Ni7Ag4 (C2/m) | EAM (force field) | bulk modulus: 123 GPa
tetragonal rutile VO2, -1.2% uniaxial strain along [110] | r2SCAN | density of states within about 0.2 eV of the Fermi level: 0.458 states/eV per atom | spin polarisation near the Fermi level: 100 % | largest spin moment on one atom: 1.129 μB | energy relative to the unstrained cell: 2.322 meV/atom | uniaxial stress, positive in tension: -5.982 GPa